{"formula": "Sr2AgCuO4", "sg": "C2/m, monoclinic", "xc": "MACE-MPA-0 (machine-learned potential)", "lowest optical phonon at the zone centre (negative if imaginary) [cm⁻¹]": 32.47}
{"formula": "Na2TaBiO6", "sg": "R3", "case": "+1.6% biaxial strain in the (0001) plane", "xc": "r²SCAN", "lowest optical phonon at the zone centre (negative if imaginary) [cm⁻¹]": 45.82, "mean electronic relative permittivity": 5.246, "long-wavelength refractive index (mean over directions)": 2.290}